* Sc2IO6 (space group P42/mnm): r2SCAN permittivity at 633 nm (ε1) 5.1, permittivity at 633 nm (ε2) 0.06
* SrYMg2 (space group #123): r2SCAN permittivity at 633 nm (ε1) -3.2, permittivity at 633 nm (ε2) 11
* Zr3C2 (space group C2/m): r2SCAN permittivity at 633 nm (ε1) 3.7, permittivity at 633 nm (ε2) 14
* CoPd2Te6 (space group #12): r2SCAN+rVV10 permittivity at 633 nm (ε1) -9.1, permittivity at 633 nm (ε2) 24